Within r²SCAN+rVV10, a slab model of the orthorhombic Pca21 ZrO2 (011) surface (free-standing, 8 cation layers) (c as the polar axis, uptake of 1 H2O per surface plus transfer of 1 H⁺ from the positive to the negative surface, cell area 38 Å²) (remark: not checked against measurements; the bare film is only metastable) is found to have an energy change per cell on H2O uptake, relative to the bare film (negative if favourable) of -4.485 eV.
Within r²SCAN+rVV10, a free-standing (111) film of 5 cation layers cut from cubic (Fm-3m) HfO2 (with 1 HF taken up on each face per 44 Å² cell) (remark: not checked against measurements; the film left that phase as it relaxed, and what it became depends on the search; the bare film was held to its symmetry) is found to have an E_ads per HF on the clean slab (negative if exothermic) of -2.705 eV.